Zr2BeSiTe in P-6m2 by r2SCAN meta-GGA -> formation enthalpy -0.93 eV per atom
D022 TaNi3 in I4/mmm by DFT (PBEsol) -> formation enthalpy -0.39 eV per atom
ordered ZnHf0.5Ti0.5N2 in Pc by r2SCAN meta-GGA -> formation enthalpy -1.09 eV per atom
GdMgRuB6 in P2/m by r2SCAN meta-GGA -> formation enthalpy -0.44 eV per atom
Sc2O in Fd-3m by r2SCAN meta-GGA -> formation enthalpy -2.05 eV per atom
V2ThSrO6 in P2_1/m by r²SCAN+U -> formation enthalpy -3.21 eV per atom
SnSb2 in P4/mmm by r²SCAN+rVV10 -> formation enthalpy 0.05 eV per atom
BeGeO3 in Aem2 by r2SCAN meta-GGA -> formation enthalpy -2.24 eV per atom
wurtzite ZnO by r2SCAN meta-GGA -> formation enthalpy -1.63 eV per atom [expt.: formation enthalpy -1.8048 eV/atom (zincite, 298 K)]
ZnMg2As2 in I4_1/acd by r²SCAN+rVV10 -> formation enthalpy -0.54 eV per atom
SnTiO4 in Pmma by r²SCAN+U -> formation enthalpy -2.57 eV per atom
Ti4ZnN5 in I4/m by r2SCAN meta-GGA -> formation enthalpy -1.55 eV per atom
SrMnSn in P4/nmm by r2SCAN meta-GGA -> formation enthalpy -0.54 eV per atom
Ga2Ni in Fm-3m by DFT (PBEsol) -> formation enthalpy -0.34 eV per atom
BeLuAsTe in P3m1 by r2SCAN meta-GGA -> formation enthalpy -0.94 eV per atom
ZnCN2 in I-4m2 by r²SCAN+rVV10 -> formation enthalpy -0.16 eV per atom
Ca2O2F2 in C2/m by r²SCAN+rVV10 -> formation enthalpy -3.25 eV per atom
Si18BC16N in Pm by r2SCAN meta-GGA -> formation enthalpy -0.30 eV per atom
KAgAl2Te4 in I41/acd by r2SCAN meta-GGA -> formation enthalpy -0.64 eV per atom
SrTeO3 in Pbcn by r²SCANh -> formation enthalpy -2.07 eV per atom
ULi3O3N in C2/m by r2SCAN meta-GGA -> formation enthalpy -2.33 eV per atom
millerite (NiS) in R3m by r2SCAN meta-GGA -> formation enthalpy -0.45 eV per atom [expt.: formation enthalpy -0.425 eV/atom (millerite, 298.15 K)]
LuRuSi3 in Cmmm by r2SCAN meta-GGA -> formation enthalpy -0.48 eV per atom
Hf2V3Si in P63/mmc, no spin by r2SCAN meta-GGA -> formation enthalpy -0.32 eV per atom
Hf5Zr7N16 in Amm2 by HSE06 hybrid DFT -> formation enthalpy -1.68 eV per atom
Pb3As4O9 in R3 by HSE06 hybrid DFT -> formation enthalpy -1.11 eV per atom
Fe4CrTa3Sb4 in P-43m by r2SCAN meta-GGA -> formation enthalpy -0.07 eV per atom
BeIr2Ru2Si2 in Pnma by r2SCAN meta-GGA -> formation enthalpy -0.60 eV per atom
CsRbGa2TaO9As in P2_1 by r2SCAN meta-GGA -> formation enthalpy -2.21 eV per atom
CoTlPO4 in P2_1 by r²SCAN+U -> formation enthalpy -1.95 eV per atom
CaMg2 in I4/mmm by r2SCAN meta-GGA -> formation enthalpy -0.06 eV per atom [expt.: CaMg2 (P63/mmc): formation enthalpy -9.7 kcal/mol (298 K)]
CrFeO3 in R32 by r²SCAN+U -> formation enthalpy -2.02 eV per atom